Calculated properties

Compound; Symmetry; Theory; Computed electronic band gap [eV]
VFe6Al5; P2/m; HSE; 0.00